Simulation summary

| Compound | Symmetry | System | Method | Remark | Result |
|---|---|---|---|---|---|
| Ga2Al2GeO8 | Cm | neutral missing Al atom (V_Al) (6-fold site), 26 atoms/cell | revPBE | - | total magnetization of the cell 3 μ_B; maximum spin magnetic moment on a single atom 0.684 μ_B |
| C54 TiSi2 | Fddd | Hf replacing Ti (Hf_Ti), 1 out of 12 | r2SCAN meta-GGA | doubtful: it includes the strain energy of another functional's geometry | substitutional energy 0.36 eV |
| AgAl6 | C2/m | - | r2SCAN meta-GGA | - | density of electronic states g(E) within roughly 0.4 eV on either side of the Fermi level 0.367 states/eV per atom |
| K4ICl3 | Pm-3m | - | DFT (PBEsol) | - | v_L (polycrystal) 3.393 km/s; transverse wave speed c_T in a polycrystalline solid 1.892 km/s; Θ_D (elastic) 193.0 K |